{"formula": "polar orthorhombic (Pca21) Hf0.5Zr0.5O2 with La on 6.25% of the cation sites and Ta on 6.25% of the cation sites", "case": "stress-free, one quasi-random Hf14Zr14La2Ta2O64 cell, uniform polarization reversal with the polar and spacer layers swapping roles", "xc": "r²SCAN+rVV10", "mean anion travel with respect to the cation sublattice [Å]": 0.563, "Z* of an anion averaged over its travel [e]": -1.96}
{"formula": "[WO(OH)2(H2O)3]+ in water", "case": "distorted octahedral, doublet", "xc": "ωB97M-V/SMD//B3LYP-D4 with no outer waters", "W–oxo Wiberg bond index": 1.81, "lowest W–hydroxide bond order (Wiberg)": 0.81, "greatest Wiberg bond index from W to a hydroxido ligand": 0.82, "W–O_w Wiberg bond index (min)": 0.25, "highest Wiberg bond index (WBI) between W and a coordinated water molecule": 0.34}
{"formula": "the reaction CH3C(CH2)CC(CH2)CH3* → CH3C(CH)CC(CH2)CH3* + H* on Ru(10-11)", "xc": "rev-vdW-DF2", "remark": "not checked against measurements", "reaction energy E_rxn, non-interacting separate adsorbates [eV]": -0.51}
{"formula": "amorphous In-Ga-Zn oxide (In:Ga:Zn = 4:2:3)", "case": "O atom (bonded to 2 In and 2 Zn; 3.38 Å from the defect) at an O vacancy holding one H (charge -1; as H on metal; the missing O was bonded to 1 In, 1 Ga and 2 Zn; nearest metals In at 1.4 Å, In at 2.1 Å, In at 2.1 Å, Zn at 3.0 Å and Ga at 3.4 Å)", "xc": "HSE06 on r²SCAN geometries", "remark": "such values missed their lab check; a learned potential made the glass; metals trap two of the electrons, and in HSE06 such forms are almost never as stable as charge +1", "C_Q(¹⁷O) [MHz]": -1.96}